[r2SCAN meta-GGA] CsRbSnBr₂I₄ [Cm] (remark: doubtful: it includes the strain energy of another functional's geometry): mixing enthalpy with respect to Imm2 Cs₂SnBr₂I₄ and Imm2 Rb₂SnBr₂I₄ = -0.715 meV per atom